- the aqueous cleavage of the Ge-Ge bond of Ge(GeH3)(OH)2-GeH3 (a cluster model of germanium) by HF, 1 further explicit water, etchant at 1 mol/L, direct path with no adduct: ωB97M-V/SMD//B3LYP-D4 (remark: this method missed its lab check) Gibbs energy of the reactant complex relative to the separated reactants (25 °C) 15.9 kJ/mol, Gibbs energy of the first transition state relative to the separated reactants (Ge-F forms, Ge-Ge breaks and H transfer, 25 °C) 176.7 kJ/mol, Gibbs energy of the intermediate relative to the separated reactants (with the bond broken and a new group on the center, 25 °C) 144.1 kJ/mol, Gibbs energy of the second transition state relative to the separated reactants (H transfer, 25 °C) 144.2 kJ/mol, Gibbs energy of the product complex relative to the separated reactants (25 °C) -13.3 kJ/mol
- aqueous Si-Si bond oxidation reaction Si(OH)3-SiH(SiH3)2 + H2O2 (cluster model of silicon), 3 further explicit waters, etchant at 1 mol/L, multistep oxidation: ωB97M-V/SMD//B3LYP-D4 (remark: this method missed its lab check) Gibbs energy of the reactant complex relative to the separated reactants (25 °C) 17.8 kJ/mol, Gibbs energy of the first intermediate relative to the separated reactants (adduct, 25 °C) 75.4 kJ/mol, Gibbs energy of the second transition state relative to the separated reactants (H transfer, 25 °C) 77.5 kJ/mol, Gibbs energy of the second intermediate relative to the separated reactants (adduct, 25 °C) 53.3 kJ/mol, Gibbs energy of the third transition state relative to the separated reactants (Si-O forms, Si-Si breaks, O-O breaks and 2 H transfers, 25 °C) 103.0 kJ/mol, Gibbs energy of the product complex relative to the separated reactants (25 °C) -514.2 kJ/mol
- the aqueous cleavage of the Ti-N bond of Ti(OH)3-NHTi(OH)3 (a cluster model of the oxidised surface of a nitride of Ti) by HF2⁻, 3 further explicit waters, etchant at 1 mol/L, a path on which the metal first binds the new group: ωB97M-V/C-PCM//B3LYP-D4 (remark: this method missed its lab check; includes the metal's uptake of water; the metal may hold too few waters; forms with a further bridge, which can be much lower, were left out) Gibbs energy of the reactant complex relative to the separated reactants (25 °C) -37.6 kJ/mol, Gibbs energy of the first transition state relative to the separated reactants (Ti-F forms, 25 °C) -36.1 kJ/mol, Gibbs energy of the first intermediate relative to the separated reactants (with the bond whole and a new group other than water on the metal, 25 °C) -68.3 kJ/mol, Gibbs energy of the second transition state relative to the separated reactants (Ti-F forms, 25 °C) -53.2 kJ/mol, Gibbs energy of the third transition state relative to the separated reactants (Ti-N breaks, 25 °C) -80.4 kJ/mol
- the aqueous cleavage of the Si-Si bond of SiH2F-SiH3 (a cluster model of silicon) by water (helped by H3PO4), 3 further explicit waters, etchant at 1 mol/L, associative path: PBE0-D3(BJ)/SMD//B3LYP-D4 (remark: this method missed its lab check) Gibbs energy of the reactant complex relative to the separated reactants (25 °C) 25.6 kJ/mol, Gibbs energy of the first transition state relative to the separated reactants (Si-O forms and H transfer, 25 °C) 91.2 kJ/mol, Gibbs energy of the first intermediate relative to the separated reactants (adduct, 25 °C) 60.8 kJ/mol, Gibbs energy of the second intermediate relative to the separated reactants (with the bond broken and a new group on the center, 25 °C) 88.2 kJ/mol, Gibbs energy of the product complex relative to the separated reactants (25 °C) -69.3 kJ/mol
- Si-C bond breaking by OH⁻ in the water-solvated Si(OH)3-CH3 cluster model of a low-permittivity organosilicate, 6 further explicit waters, etchant at 1 mol/L, associative path: LC-ωPBE-D3(BJ)/SMD//B3LYP-D4 (remark: this method missed its lab check) Gibbs energy of the reactant complex relative to the separated reactants (25 °C) -9.3 kJ/mol, Gibbs energy of the first transition state relative to the separated reactants (Si-O forms and H transfer, 25 °C) 61.7 kJ/mol, Gibbs energy of the intermediate relative to the separated reactants (adduct, 25 °C) 37.4 kJ/mol, Gibbs energy of the second transition state relative to the separated reactants (Si-C breaks and H transfer, 25 °C) 141.4 kJ/mol, Gibbs energy of the product complex relative to the separated reactants (25 °C) -94.9 kJ/mol
- H3PO4 attack on the Si-O bond of Si(C(CH3)3)(OH)2-OSiH3 in water (cluster model of a low-k dielectric or a silane monolayer), 3 further explicit waters, etchant at 1 mol/L, associative path: LC-ωPBE-D3(BJ)/SMD//B3LYP-D4 (remark: this method missed its lab check) Gibbs energy of the reactant complex relative to the separated reactants (25 °C) 17.6 kJ/mol, Gibbs energy of the first transition state relative to the separated reactants (Si-O forms and H transfer, 25 °C) 89.1 kJ/mol, Gibbs energy of the first intermediate relative to the separated reactants (adduct, 25 °C) 65.7 kJ/mol, Gibbs energy of the second intermediate relative to the separated reactants (adduct, 25 °C) 98.6 kJ/mol, Gibbs energy of the third intermediate relative to the separated reactants (adduct, 25 °C) 88.7 kJ/mol, Gibbs energy of the fourth transition state relative to the separated reactants (Si-O breaks, 25 °C) 90.7 kJ/mol
- ClO⁻-mediated Si–H bond oxidation of the SiGe model cluster SiH2(GeH3)–H in aqueous solution, 3 further explicit waters, etchant at 1 mol/L, multistep oxidation: r2SCAN-D4/SMD//B3LYP-D4 (remark: this method missed its lab check) Gibbs energy of the reactant complex relative to the separated reactants (25 °C) 30.1 kJ/mol, Gibbs energy of the first transition state relative to the separated reactants (Si-O forms, 25 °C) 42.3 kJ/mol, Gibbs energy of the intermediate relative to the separated reactants (adduct, 25 °C) 37.5 kJ/mol, Gibbs energy of the second transition state relative to the separated reactants (H-O forms, Si-H breaks and O-Cl breaks, 25 °C) 40.2 kJ/mol, Gibbs energy of the product complex relative to the separated reactants (25 °C) -367.2 kJ/mol
- the aqueous cleavage of the Si-O bond of SiF3-OZr(OH)3 (a cluster model of a silicate of Zr) by HF2⁻, 3 further explicit waters, etchant at 1 mol/L, associative path: PBE0-D3(BJ)/SMD//B3LYP-D4 (remark: this method missed its lab check; includes the metal's uptake of water; the metal may hold too few waters; forms with a further bridge, which can be much lower, were left out) Gibbs energy of the reactant complex relative to the separated reactants (25 °C) -24.6 kJ/mol, Gibbs energy of the first transition state relative to the separated reactants (Si-F forms, 25 °C) -14.7 kJ/mol, Gibbs energy of the first intermediate relative to the separated reactants (adduct, 25 °C) -50.1 kJ/mol, Gibbs energy of the second transition state relative to the separated reactants (H transfer, 25 °C) -21.5 kJ/mol, Gibbs energy of the second intermediate relative to the separated reactants (adduct, 25 °C) -32.4 kJ/mol, Gibbs energy of the third transition state relative to the separated reactants (Si-F forms, 25 °C) -10.1 kJ/mol
- the aqueous cleavage of the Si-N bond of Si(NH2)2(OH)-NH2 (a cluster model of silicon nitride) by F⁻ with NH4⁺, 3 further explicit waters, etchant at 1 mol/L, its parts already together, associative path: PBE0-D3(BJ)/SMD//B3LYP-D4 (remark: this method missed its lab check) Gibbs energy of the reactant complex relative to the separated reactants (25 °C) 3.5 kJ/mol, Gibbs energy of the first transition state relative to the separated reactants (Si-F forms, 25 °C) 36.6 kJ/mol, Gibbs energy of the intermediate relative to the separated reactants (adduct, 25 °C) -18.8 kJ/mol, Gibbs energy of the second transition state relative to the separated reactants (Si-N breaks, 25 °C) 3.2 kJ/mol, Gibbs energy of the product complex relative to the separated reactants (25 °C) -56.9 kJ/mol
- the aqueous cleavage of the Si-O bond of Si(CH3)(OH)2-OSiH3 (a cluster model of a low-k organosilicate) by H3PO4, 4 further explicit waters, etchant at 1 mol/L, associative path: ωB97M-V/C-PCM//B3LYP-D4 (remark: this method missed its lab check) Gibbs energy of the reactant complex relative to the separated reactants (25 °C) 17.2 kJ/mol, Gibbs energy of the first transition state relative to the separated reactants (Si-O forms, 25 °C) 80.8 kJ/mol, Gibbs energy of the intermediate relative to the separated reactants (adduct, 25 °C) 74.2 kJ/mol, Gibbs energy of the second transition state relative to the separated reactants (Si-O breaks and H transfer, 25 °C) 84.6 kJ/mol, Gibbs energy of the product complex relative to the separated reactants (25 °C) 24.3 kJ/mol
- the aqueous oxidation of the Si-H bond of SiH(GeH3)(OH)-H (a cluster model of SiGe) by HO2⁻, 3 further explicit waters, etchant at 1 mol/L, multistep oxidation: LC-ωPBE-D3(BJ)/SMD//B3LYP-D4 (remark: this method missed its lab check) Gibbs energy of the reactant complex relative to the separated reactants (25 °C) -11.1 kJ/mol, Gibbs energy of the first transition state relative to the separated reactants (Si-O forms, 25 °C) 26.7 kJ/mol, Gibbs energy of the intermediate relative to the separated reactants (adduct, 25 °C) -2.4 kJ/mol, Gibbs energy of the second transition state relative to the separated reactants (H-O forms, Si-H breaks, O-O breaks and H transfer, 25 °C) 76.4 kJ/mol, Gibbs energy of the product complex relative to the separated reactants (25 °C) -444.0 kJ/mol
- aqueous cleavage of the Al-N bond of Al(OH)2(H2O)-NHAl(OH)2(H2O) (a cluster model of AlN) by NH2OH (by its O), 3 further explicit waters, etchant at 1 mol/L, a path on which the metal first binds the new group: PBE0-D3(BJ)/SMD//B3LYP-D4 (remark: this method missed its lab check; includes the metal's uptake of water; the metal may hold too few waters; forms with a further bridge, which can be much lower, were left out) Gibbs energy of the reactant complex relative to the separated reactants (25 °C) -29.8 kJ/mol, Gibbs energy of the first transition state relative to the separated reactants (Al-O forms, 25 °C) 19.4 kJ/mol
- Si nitride Si-N bond cleavage by OH⁻ (SiF3-N(SiH3)2 cluster, aqueous phase), 1 further explicit water, etchant at 1 mol/L, associative path: ωB97M-V/C-PCM//B3LYP-D4 (remark: this method missed its lab check; with so few waters the separated reactants lie too high, so the etchant seems too reactive) Gibbs energy of the reactant complex relative to the separated reactants (25 °C) 34.1 kJ/mol, Gibbs energy of the intermediate relative to the separated reactants (adduct, 25 °C) -126.6 kJ/mol, Gibbs energy of the second transition state relative to the separated reactants (Si-N breaks and 2 H transfers, 25 °C) -28.6 kJ/mol, Gibbs energy of the product complex relative to the separated reactants (25 °C) -141.9 kJ/mol
- the aqueous oxidation of the Si-C bond of Si(OH)2F-CH3 (a cluster model of a low-k organosilicate) by peracetic acid, 3 further explicit waters, etchant at 1 mol/L, multistep oxidation: ωB97M-V/SMD//B3LYP-D4 (remark: this method missed its lab check) Gibbs energy of the reactant complex relative to the separated reactants (25 °C) 15.5 kJ/mol, Gibbs energy of the intermediate relative to the separated reactants (adduct, 25 °C) 62.6 kJ/mol, Gibbs energy of the product complex relative to the separated reactants (25 °C) -317.1 kJ/mol
- aqueous cleavage of the Si-O bond of Si(C(CH3)3)(CH3)2-OSiH3 (a cluster model of a silylated oxide or low-k film) by F⁻, 3 further explicit waters, etchant at 1 mol/L, associative path: PBE0-D3(BJ)/SMD//B3LYP-D4 (remark: this method missed its lab check) Gibbs energy of the reactant complex relative to the separated reactants (25 °C) 34.7 kJ/mol, Gibbs energy of the first transition state relative to the separated reactants (Si-F forms, 25 °C) 109.0 kJ/mol, Gibbs energy of the intermediate relative to the separated reactants (adduct, 25 °C) 107.6 kJ/mol, Gibbs energy of the second transition state relative to the separated reactants (Si-O breaks, 25 °C) 116.1 kJ/mol, Gibbs energy of the product complex relative to the separated reactants (25 °C) 54.2 kJ/mol
- aqueous cleavage of the Ge-Ge bond of Ge(GeH3)(OH)2-GeH3 (a cluster model of germanium) by two HF, 3 further explicit waters, etchant at 1 mol/L, its parts already together, associative path: ωB97M-V/C-PCM//B3LYP-D4 (remark: this method missed its lab check) Gibbs energy of the reactant complex relative to the separated reactants (25 °C) 16.8 kJ/mol, Gibbs energy of the product complex relative to the separated reactants (25 °C) 5.2 kJ/mol
- aqueous cleavage of the Si-As bond of SiH2(OH)-AsH2 (a cluster model of arsenic-doped silicon) by water (helped by NH3), 3 further explicit waters, etchant at 1 mol/L, associative path: LC-ωPBE-D3(BJ)/SMD//B3LYP-D4 (remark: this method missed its lab check) Gibbs energy of the reactant complex relative to the separated reactants (25 °C) 15.6 kJ/mol, Gibbs energy of the first transition state relative to the separated reactants (Si-O forms and H transfer, 25 °C) 46.6 kJ/mol, Gibbs energy of the first intermediate relative to the separated reactants (adduct, 25 °C) 38.3 kJ/mol, Gibbs energy of the second transition state relative to the separated reactants (Si-As breaks, 25 °C) 41.8 kJ/mol, Gibbs energy of the second intermediate relative to the separated reactants (with the bond broken and a new group on the center, 25 °C) 10.8 kJ/mol, Gibbs energy of the third transition state relative to the separated reactants (H transfer, 25 °C) 23.6 kJ/mol
- aqueous-phase rupture of the Ge–O linkage in Ge(OH)F2-OSiH3, a cluster mimicking the oxide on SiGe, by the HF2⁻ anion, 3 further explicit waters, etchant at 1 mol/L, associative path: ωB97M-V/C-PCM//B3LYP-D4 (remark: this method missed its lab check) Gibbs energy of the reactant complex relative to the separated reactants (25 °C) 19.3 kJ/mol, Gibbs energy of the first intermediate relative to the separated reactants (adduct, 25 °C) -38.2 kJ/mol, Gibbs energy of the second transition state relative to the separated reactants (Ge-F forms and H transfer, 25 °C) -17.8 kJ/mol, Gibbs energy of the second intermediate relative to the separated reactants (adduct, 25 °C) -38.5 kJ/mol, Gibbs energy of the third intermediate relative to the separated reactants (adduct, 25 °C) -54.2 kJ/mol, Gibbs energy of the fourth transition state relative to the separated reactants (Ge-O breaks, 25 °C) -27.4 kJ/mol
- reaction of the SiGe model cluster SiH2(OH)-GeH3 with OH⁻ and N(CH3)4⁺ in water that breaks the Si–Ge bond, 3 further explicit waters, etchant at 1 mol/L, its parts already together, associative path: ωB97M-V/C-PCM//B3LYP-D4 (remark: this method missed its lab check) Gibbs energy of the reactant complex relative to the separated reactants (25 °C) -26.9 kJ/mol, Gibbs energy of the first transition state relative to the separated reactants (Si-O forms and H transfer, 25 °C) 26.4 kJ/mol, Gibbs energy of the first intermediate relative to the separated reactants (adduct, 25 °C) -20.9 kJ/mol, Gibbs energy of the second transition state relative to the separated reactants (Si-Ge breaks, 25 °C) -17.8 kJ/mol, Gibbs energy of the second intermediate relative to the separated reactants (with the bond broken and a new group on the center, 25 °C) -60.8 kJ/mol, Gibbs energy of the third transition state relative to the separated reactants (H transfer, 25 °C) -40.5 kJ/mol
- aqueous oxidation of the Si-H bond of Si(CH3)3-H (a cluster model of hydrogen-rich SiC or SiCO) by peracetic acid, 3 further explicit waters, etchant at 1 mol/L, one-step oxidation: LC-ωPBE-D3(BJ)/SMD//B3LYP-D4 (remark: this method missed its lab check) Gibbs energy of the reactant complex relative to the separated reactants (25 °C) 21.2 kJ/mol, Gibbs energy of the transition state relative to the separated reactants (Si-O forms, H-O forms, Si-H breaks, O-O breaks and 2 H transfers, 25 °C) 146.7 kJ/mol, Gibbs energy of the product complex relative to the separated reactants (25 °C) -425.6 kJ/mol
- acetic-acid-assisted wet-etch step in which water cleaves the Si-O bond of SiF3-OSi(OH)3, a cluster representing SiO2, 3 further explicit waters, etchant at 1 mol/L, associative path: LC-ωPBE-D3(BJ)/SMD//B3LYP-D4 (remark: this method missed its lab check) Gibbs energy of the reactant complex relative to the separated reactants (25 °C) 9.8 kJ/mol, Gibbs energy of the first transition state relative to the separated reactants (Si-O forms, 25 °C) 15.8 kJ/mol, Gibbs energy of the first intermediate relative to the separated reactants (adduct, 25 °C) 1.7 kJ/mol, Gibbs energy of the second transition state relative to the separated reactants (Si-O forms, 25 °C) 28.5 kJ/mol, Gibbs energy of the second intermediate relative to the separated reactants (adduct, 25 °C) 3.8 kJ/mol, Gibbs energy of the third intermediate relative to the separated reactants (adduct, 25 °C) 19.9 kJ/mol
- reaction of the SiO2 model cluster Si(OH)F2-OSi(OH)3 with two molecules of HF in water that breaks the Si–O bond, 3 further explicit waters, etchant at 1 mol/L, its parts already together, associative path: LC-ωPBE-D3(BJ)/SMD//B3LYP-D4 (remark: this method missed its lab check) Gibbs energy of the reactant complex relative to the separated reactants (25 °C) 14.6 kJ/mol, Gibbs energy of the first transition state relative to the separated reactants (Si-F forms, 25 °C) 37.8 kJ/mol, Gibbs energy of the first intermediate relative to the separated reactants (adduct, 25 °C) 8.9 kJ/mol, Gibbs energy of the second transition state relative to the separated reactants (3 H transfers, 25 °C) 18.2 kJ/mol, Gibbs energy of the second intermediate relative to the separated reactants (adduct, 25 °C) 13.6 kJ/mol, Gibbs energy of the third transition state relative to the separated reactants (Si-F forms and H transfer, 25 °C) 33.8 kJ/mol
- the aqueous oxidation of the Si-Si bond of Si(SiH3)F2-SiH3 (a cluster model of silicon) by H2O2, 1 further explicit water, etchant at 1 mol/L, multistep oxidation: PBE0-D3(BJ)/SMD//B3LYP-D4 (remark: this method missed its lab check) Gibbs energy of the reactant complex relative to the separated reactants (25 °C) 25.8 kJ/mol, Gibbs energy of the first transition state relative to the separated reactants (Si-O forms, 25 °C) 78.3 kJ/mol, Gibbs energy of the first intermediate relative to the separated reactants (adduct, 25 °C) 66.6 kJ/mol, Gibbs energy of the second transition state relative to the separated reactants (H transfer, 25 °C) 104.4 kJ/mol, Gibbs energy of the second intermediate relative to the separated reactants (adduct, 25 °C) 70.4 kJ/mol, Gibbs energy of the product complex relative to the separated reactants (25 °C) -501.3 kJ/mol
- Ti–O cleavage reaction Ti(OH)3–OSi(OH)3 + HF + H3O⁺ in water (titanium silicate cluster model), 3 further explicit waters, etchant at 1 mol/L, its parts already together, a path on which the metal first binds the new group: LC-ωPBE-D3(BJ)/SMD//B3LYP-D4 (remark: this method missed its lab check; includes the metal's uptake of water; the metal may hold too few waters; forms with a further bridge, which can be much lower, were left out) Gibbs energy of the reactant complex relative to the separated reactants (25 °C) -20.0 kJ/mol, Gibbs energy of the first intermediate relative to the separated reactants (with the bond whole and a new group other than water on the metal, 25 °C) -59.1 kJ/mol, Gibbs energy of the second intermediate relative to the separated reactants (with the bond whole and a new group other than water on the metal, 25 °C) -40.8 kJ/mol, Gibbs energy of the third transition state relative to the separated reactants (Ti-O breaks, 25 °C) -28.6 kJ/mol, Gibbs energy of the product complex relative to the separated reactants (25 °C) -36.1 kJ/mol
- the aqueous cleavage of the Si-O bond of Si(OH)-O at a bridgehead of the cage Si(OSiH2O)3SiH (a cluster model of SiO2) by water (helped by H3PO4), 3 further explicit waters, etchant at 1 mol/L, associative path: ωB97M-V/SMD//B3LYP-D4 (remark: this method missed its lab check) Gibbs energy of the reactant complex relative to the separated reactants (25 °C) 24.6 kJ/mol, Gibbs energy of the first transition state relative to the separated reactants (Si-O forms and H transfer, 25 °C) 87.6 kJ/mol, Gibbs energy of the intermediate relative to the separated reactants (adduct, 25 °C) 87.3 kJ/mol, Gibbs energy of the second transition state relative to the separated reactants (Si-O breaks and H transfer, 25 °C) 88.2 kJ/mol, Gibbs energy of the product complex relative to the separated reactants (25 °C) 27.0 kJ/mol
- H2O2-mediated Sn–O bond scission in the SnO model cluster Sn(OH)-OSnOH in water without cleavage of the etchant's O–O bond, 3 further explicit waters, etchant at 1 mol/L, a path on which the metal first binds the new group: PBE0-D3(BJ)/SMD//B3LYP-D4 (remark: this method missed its lab check; includes the metal's uptake of water; the metal may hold too few waters; forms with a further bridge, which can be much lower, were left out) Gibbs energy of the reactant complex relative to the separated reactants (25 °C) -80.2 kJ/mol, Gibbs energy of the first transition state relative to the separated reactants (Sn-O forms, Sn-O breaks and H transfer, 25 °C) -57.2 kJ/mol, Gibbs energy of the first intermediate relative to the separated reactants (with the bond whole and a new group other than water on the metal, 25 °C) -79.3 kJ/mol, Gibbs energy of the second intermediate relative to the separated reactants (with the bond whole and a new group other than water on the metal, 25 °C) -69.1 kJ/mol, Gibbs energy of the third transition state relative to the separated reactants (Sn-O breaks and H transfer, 25 °C) -43.2 kJ/mol, Gibbs energy of the product complex relative to the separated reactants (25 °C) -72.6 kJ/mol
- the aqueous cleavage of the Si-N bond of Si(OPO(OH)2)(OH)2-NHSiH3 (a cluster model of nitride in phosphoric acid) by HF with H3O⁺, 3 further explicit waters, etchant at 1 mol/L, its parts already together, associative path: ωB97M-V/C-PCM//B3LYP-D4 (remark: this method missed its lab check) Gibbs energy of the reactant complex relative to the separated reactants (25 °C) -7.7 kJ/mol
- Ge-Si bond breaking by acid hydrolysis (H3O⁺, aqueous) in the Ge(SiH3)2(OH)-SiH3 cluster model of SiGe, 3 further explicit waters, etchant at 1 mol/L, direct path with no adduct: LC-ωPBE-D3(BJ)/SMD//B3LYP-D4 (remark: this method missed its lab check; probably too high, as the hydronium must stay beside the bond) Gibbs energy of the reactant complex relative to the separated reactants (25 °C) 21.4 kJ/mol, Gibbs energy of the transition state relative to the separated reactants (Ge-O forms, Ge-Si breaks and H transfer, 25 °C) 191.1 kJ/mol, Gibbs energy of the product complex relative to the separated reactants (25 °C) 17.9 kJ/mol
- Si(OH)F2-NHSiH3 + NH4⁺/HF2⁻ reaction in water (Si–N cleavage, silicon nitride cluster model), 3 further explicit waters, etchant at 1 mol/L, its parts already together, associative path: PBE0-D3(BJ)/SMD//B3LYP-D4 (remark: this method missed its lab check) Gibbs energy of the reactant complex relative to the separated reactants (25 °C) 7.4 kJ/mol, Gibbs energy of the first transition state relative to the separated reactants (Si-F forms, 25 °C) 33.7 kJ/mol, Gibbs energy of the first intermediate relative to the separated reactants (adduct, 25 °C) 4.7 kJ/mol, Gibbs energy of the second transition state relative to the separated reactants (2 H transfers, 25 °C) 14.3 kJ/mol, Gibbs energy of the second intermediate relative to the separated reactants (adduct, 25 °C) -4.7 kJ/mol, Gibbs energy of the third transition state relative to the separated reactants (Si-O forms, 25 °C) 24.2 kJ/mol
- aqueous reaction in which water, with the help of ethane-1,2-diamine, splits the Si–C bond of Si(OH)F2–CH3 (a cluster model of a low-dielectric-constant organosilicate), 3 further explicit waters, etchant at 1 mol/L, associative path: ωB97M-V/C-PCM//B3LYP-D4 (remark: this method missed its lab check) Gibbs energy of the reactant complex relative to the separated reactants (25 °C) 1.5 kJ/mol, Gibbs energy of the first transition state relative to the separated reactants (Si-O forms and 2 H transfers, 25 °C) 34.1 kJ/mol, Gibbs energy of the intermediate relative to the separated reactants (adduct, 25 °C) -5.5 kJ/mol, Gibbs energy of the second transition state relative to the separated reactants (Si-C breaks and H transfer, 25 °C) 144.6 kJ/mol, Gibbs energy of the product complex relative to the separated reactants (25 °C) -71.5 kJ/mol
- oxidation of the Si-H bond of SiH-H on an edge of an H-saturated ten-atom Si cage, a cluster model of the (100) silicon face, by H2O2 in aqueous NH3, 3 further explicit waters, etchant at 1 mol/L, its parts already together, multistep oxidation: ωB97M-V/SMD//B3LYP-D4 (remark: this method missed its lab check) Gibbs energy of the reactant complex relative to the separated reactants (25 °C) 30.0 kJ/mol, Gibbs energy of the first transition state relative to the separated reactants (Si-O forms, 25 °C) 65.5 kJ/mol, Gibbs energy of the intermediate relative to the separated reactants (adduct, 25 °C) 48.5 kJ/mol, Gibbs energy of the product complex relative to the separated reactants (25 °C) -387.6 kJ/mol
- aqueous Al(OH)2(H2O)-AsH2 + HF reaction (Al–As cleavage, AlAs cluster model), 3 further explicit waters, etchant at 1 mol/L, a path on which the metal first binds the new group: PBE0-D3(BJ)/SMD//B3LYP-D4 (remark: this method missed its lab check; includes the metal's uptake of water; the metal may hold too few waters) Gibbs energy of the reactant complex relative to the separated reactants (25 °C) -21.0 kJ/mol, Gibbs energy of the first transition state relative to the separated reactants (Al-F forms and 2 H transfers, 25 °C) 14.9 kJ/mol, Gibbs energy of the first intermediate relative to the separated reactants (with the bond whole and a new group other than water on the metal, 25 °C) -52.9 kJ/mol, Gibbs energy of the second transition state relative to the separated reactants (2 H transfers, 25 °C) -8.9 kJ/mol, Gibbs energy of the second intermediate relative to the separated reactants (with the bond whole and a new group other than water on the metal, 25 °C) -55.2 kJ/mol, Gibbs energy of the third transition state relative to the separated reactants (Al-As breaks, 25 °C) -52.3 kJ/mol